DFT results

formula; symmetry; system; theory; remark; result
Si–N bond cleavage in the silicon nitride cluster model SiF3-NHSiH3 by HF with H3PO4 in aqueous solution; -; 1 M pre-complexed etchant, +3 explicit H2O, associative route; ωB97M-V/C-PCM//B3LYP-D4; "this method missed its lab check; no saddle was found, so a constrained structure stands in for it"; Gibbs energy of the fourth transition state relative to the separated reactants (Si-N breaks, 25 °C) 2.7 kJ/mol
gas-phase dissociative electron attachment e⁻ + BH(OtBu) → BH⁻ + OtBu; -; -; B2GP-PLYP-D3(BJ)//ωB97X-D3(BJ); not checked against measurements; thermochemical threshold energy at 0 K 5.15 eV
gaseous Co(allyl)(CO)3⁺; -; cation of: (allyl)tricarbonylcobalt; ωB97M-V//ωB97X-D3(BJ); -; ground-state spin multiplicity 2
HBr adsorbed on hydroxylated α-Al2O3(0001), with 15.3 bridging OH per nm²; -; coverage 0.73 per nm², reacted: split into Br (unbound) and H (on O), 1 Br-H bond opened; rev-vdW-DF2//r2SCAN+rVV10; "not checked against measurements; other products may be lower"; reactive adsorption energy from the gas (negative if exothermic) -1.09 eV
gas-phase OH⁺ formation via e⁻ + NiCl(OH) → NiCl + OH⁺ + 2e⁻; -; -; ωB97M-V//ωB97X-D3(BJ); "not checked against measurements; an electronic state is unsure"; thermochemical threshold energy at 0 K 16.61 eV
the second intermediate in the aqueous cleavage of the Si-Si bond of SiH2(SiH3)-SiH3 (a cluster model of silicon) by F⁻; -; "3 further explicit waters, etchant at 1 mol/L, associative path; at this point: with the bond broken and a new group on the center"; B3LYP-D4/C-PCM; -; "Si-Si distance (bond to the leaving group) 3.488 Å; Si-F distance (new bond) 1.675 Å; angle between the new bond and the bond to the leaving group 163 degrees"
ALD surface step Cu(CH3CH(CH2)NC(CH3)NCH(CH3)CH3)* → Cu* + CH3CH(CH2)NC(CH3)NCH(CH3)CH3* on the Al-terminated θ-CuAl2(001) slab; -; -; rev-vdW-DF2; "this method puts whole depositions too far uphill; the surface itself rearranges"; reaction energy (each species adsorbed separately) -0.08 eV
amorphous SiO2 with one OH group to six Si (modelled as Si36O75H6); -; one H2O molecule, at one cell's bottleneck, in a ring of 7 Si and 7 O atoms, centred 2.04 Å from the nearest atom of the undisturbed glass, closest contact H to O 1.97 Å, at the transition state; r2SCAN+rVV10; the glass is a bond-switching model; "Bader charge of the molecule 0.00 e; longest bond length in the molecule 0.968 Å; largest displacement of an atom of the glass 0.55 Å; strain energy of the glass 0.39 eV"
amorphous MoO3 with 4.1 × 10¹⁴ OH/cm² (model of Mo native oxide); -; "reaction [C2H3O2]* + Ru(tmm)(CO)3 → [C2H3O2]Ru(tmm)(CO)2* + CO (Ru(tmm)(CO)3 = tricarbonyl(trimethylenemethane)ruthenium) at a full inhibitor layer of acetic acid (bound by AcOH + OH* → C2H3O2* + H2O; 4.1 per nm²), less one molecule per cell,, surface cell area 1.46 nm²"; r2SCAN+rVV10; "an unconfirmed saddle; one patch of a glass that a learned potential made; the reference layer relaxed to a lower form"; "Bader charge of the reacting O atom at the transition state -1.18 e; Bader charge of the reacting Ru atom at the transition state 0.88 e; Bader charge of the reacting C atom at the transition state 1.16 e"
hydrogen interstitial (H_i) in a-In-Ga-Zn-O with In:Ga:Zn = 3:1:1; -; charge state -1, H bonded to two In atoms (1.85 and 2.03 Å), closest O 2.44 Å away from H; r2SCAN meta-GGA; "a learned potential made the glass; this method's wavenumbers just missed their lab check"; "highest harmonic wavenumber of H 1384 cm-1; Bader charge of H -0.43 e"
Ru(0001), with a quarter layer of O in hcp hollows (2×2); -; intact adsorbed tricarbonyl(2,3-dimethylbutadiene)ruthenium, coverage 0.99 per nm²; r2SCAN on r2SCAN+rVV10 geometries; at best metastable, as a reacted form is lower; work function with the adsorbate 4.20 eV
gas-phase dissociative electron attachment e⁻ + SnMe(OH) → SnMe + OH⁻; -; -; B2GP-PLYP-D3(BJ)//ωB97X-D3(BJ); not checked against measurements; thermochemical threshold energy at 0 K 2.20 eV
bare RuAl(110); -; "surface Al atom (bonded to 6 Ru and 3 Al, and to 2 C and Ru of the adsorbate; 0.1 Å below the adsorbate-free surface's top heavy atom) beside intact adsorbed tricarbonyl(1,3-cyclohexadiene)ruthenium, coverage 1.00 per nm²"; PBEsol ΔSCF on r2SCAN+rVV10 geometries; its lab check passed, but had no case like this; core-level Al 2p3/2 binding-energy shift (relative to the substrate's own line) 0.74 eV
hydrogen-passivated silicon (001) 2×1 surface at −3.0% strain parallel to the surface; -; neutral P atom on Si's site, 2.22 nm² supercell; rev-vdW-DF2//r2SCAN+rVV10; r2SCAN+rVV10 missed its lab check; "segregation energy from the ninth atomic layer to the sixth atomic layer (negative if favourable) 0.01 eV; segregation energy from the ninth atomic layer to the top atomic layer, with that site's H gone to the gas as ½ H2 (negative if favourable) -0.54 eV"
gas-phase dissociative electron attachment e⁻ + CoCl2(tmeda) → CoCl(tmeda) + Cl⁻; -; tmeda: tetramethylethylenediamine; r2SCAN-D4//ωB97X-D3(BJ); not checked against measurements; thermochemical threshold energy at 0 K 0.66 eV
amorphous indium gallium zinc oxide with an atomic ratio of In:Ga:Zn = 1:3:2; -; "Ga atom (neighbours O at 1.82, 1.84 and 1.88 Å; nearest metal Ga at 2.85 Å; 1.9 Å from the defect) with the most spin in its sphere at an O vacancy (charge +1; the missing O was bonded to 3 Ga; nearest metals Ga at 1.7 Å, Ga at 1.9 Å, Ga at 2.2 Å, Ga at 3.4 Å and Ga at 3.5 Å)"; HSE06 on r2SCAN geometries; "not checked against measurements; a learned potential made the glass; this method's Ga and In couplings were 30 to 70% too small in two measured radicals; the isotropic part lacks core polarization; this form is never the stable one in HSE06"; "isotropic ⁶⁹Ga hyperfine coupling 1452 MHz; principal ⁶⁹Ga hyperfine value (smallest in size) 1383 MHz; principal ⁶⁹Ga hyperfine value (middle in size) 1387 MHz; principal ⁶⁹Ga hyperfine value (largest in size) 1588 MHz"
gaseous N,N'-diisopropylacetamidine (HiPr-amd); -; "C atom (bonded to H, N and 2 C; C-N 1.46 Å, C-C 1.52 to 1.53 Å), free molecule"; r2SCAN ΔSCF on r2SCAN+rVV10 geometries; -; "core-level C 1s binding energy (from the vacuum level, calibrated to one measured line) 291.30 eV; core-level C 1s binding-energy shift (relative to C bonded to 4 H in gaseous CH4) 0.46 eV; initial-state part of the C 1s shift (relative to C bonded to 4 H in gaseous CH4) 1.45 eV; final-state (screening) part of the C 1s shift (relative to C bonded to 4 H in gaseous CH4) -0.99 eV"
one Co atom on free-standing graphene with a trivacancy; -; adsorption geometry, 69-atom sheet under periodic boundary conditions; r2SCAN+rVV10; -; work function (on the atom's side) 4.45 eV
Br⁺ fragment ion production via e⁻ + SiFBr2I → SiFBrI + Br⁺ + 2e⁻ in the gas phase; -; -; B2GP-PLYP-D3(BJ)//ωB97X-D3(BJ); not checked against measurements; thermochemical threshold energy at 0 K 15.48 eV
gas-phase reaction Ti(OMe)4(NH2Me) → Ti(OMe)4 + MeNH2; -; -; a collision-limit estimate on r2SCAN-D4//PBE0-D3(BJ); not checked against measurements; log10 of an upper bound on the high-pressure rate constant in s⁻¹ (200 °C) 12.6
interstitial aluminum within the layer of free-standing single-layer 2H-WSe2; -; -; r2SCAN+rVV10; "the same atoms are lower as another defect; not checked against measurements"; formation energy when neutral (from fcc Al) 4.41 eV
β-Si3N4; P63/m; B(Si)-C(Si) pair, most favourable atomic arrangement for each defect charge; DD-r2SCAN; "the supercell may bias an open shell's anisotropy; not checked against measurements"; "lowest principal value of the elastic dipole (positive if it expands the crystal) (charge 0) -32.5 eV; middle principal value of the elastic dipole (positive if it expands the crystal) (charge 0) -21.0 eV; highest principal value of the elastic dipole (positive if it expands the crystal) (charge 0) -4.4 eV"
pair of neutral Pd and Ag atoms in vacuum; -; unrestricted formalism, lowest electronic state obtained; scalar-relativistic ωB97M-V; unlike r2SCAN's; net number of unpaired spins (1 Å apart) 3
amorphous Ga2O3; -; O atom (bonded to 3 Ga at 1.86 to 2.05 Å), defect-free, quenched sample 3; r2SCAN meta-GGA; "such values missed their lab check; a learned potential made the glass"; "quadrupole coupling C_Q of ¹⁷O 6.48 MHz; field-gradient asymmetry η 0.16"
amorphous indium gallium zinc oxide with an atomic ratio of In:Ga:Zn = 5:1:3; -; "In atom (bonded to 6 O; 3.24 Å from the defect) at an O vacancy holding one H (charge +1; as H on metal; the missing O was bonded to 3 In and 1 Ga; nearest metals Ga at 1.8 Å, In at 2.2 Å, In at 2.3 Å, In at 2.3 Å and In at 3.4 Å)"; r2SCAN meta-GGA; "not checked against measurements; a learned potential made the glass; without the cell's charged background, about 0.2 eV higher per unit of positive charge; with the core hole its sign may differ"; "initial-state In 1s binding-energy shift (relative to its element's mean in the defect-free film) 0.11 eV; initial-state In 1s binding-energy shift (relative to the same atom without the defect) 0.04 eV"
gas-phase reaction SiF3(NH2) → SiF3 + NH2; -; -; ωB97M(2)//PBE0-D3(BJ); not checked against measurements; bond dissociation enthalpy at 298 K 499.6 kJ/mol
the reaction OCHNCHC(O)O* → CHNCHO* + CO2* on Cu(111); -; -; RPBE//rev-vdW-DF2; -; activation barrier from the adsorbed reactant 0.66 eV
SiOCH, modeled as methylated amorphous SiO2 with 2.8 Si-CH3 and 1.4 OH per nm²; -; (diethylamino)trimethylsilane adsorbed, lateral cell area 1.45 nm², under 10 Pa of gas; transition-state theory on r2SCAN+rVV10; "not checked against measurements; one patch of a glass that a learned potential made; the slab may have a lower form"; log10 of the equilibrium fractional coverage by the intact molecule, ignoring reactions (250 °C) -7.0
AlN(10-10), with one NH2 on each top Al and one H on each top N; -; band of the Hf-Cl stretch of Cl bonded to Hf (one mode per cell) at the reacting site after the step N-H* + HfCl4 → N-HfCl3* + HCl, 0.9 nm² cell; DFT (PBEsol); the product may have lower forms; mean length of the stretching bonds 2.346 Å
amorphous indium gallium zinc oxide with an atomic ratio of In:Ga:Zn = 10:1:1; -; O atom (bonded to 3 In at 2.14 to 2.20 Å), pristine, quenched model 1; LAK on r2SCAN geometries; "such values missed their lab check; a learned potential made the glass; the sign means little, as η is near 1"; quadrupole coupling C_Q of ¹⁷O -1.91 MHz
gaseous SiH2(OH2); -; name: aquadihydridosilicon; ωB97M-V//ωB97X-D3(BJ); -; "Si 3p share of the extra electron's orbital in the fragmented anion 99 %; root-mean-square radius of the extra electron's orbital in the fragmented anion 2.0 Å"
clean (0001) surface of cobalt; -; "reaction Ru(tmm)(CO)3 → Ru(tmm)(CO)2* + CO* (Ru(tmm)(CO)3 = tricarbonyl(trimethylenemethane)ruthenium) at a full inhibitor layer of bis(dimethylamino)dimethylsilane (bound by SiMe2(NMe2)2 → SiC6H17N2* + ½ H2; 0.7 per nm²), lateral cell area 1.47 nm², under 10 Pa of gas"; transition-state theory on rev-vdW-DF2//r2SCAN+rVV10; "not checked against measurements; from a constrained structure, not a true saddle; the product can fall back, so it assumes a further step that takes 1 s; with estimated vibrations"; "log10 of the net rate per site in s⁻¹, ignoring competing reactions (150 °C) 2.8; log10 of the net rate per site in s⁻¹, ignoring competing reactions (250 °C) 2.0; log10 of the net rate per site in s⁻¹, ignoring competing reactions (350 °C) 1.5"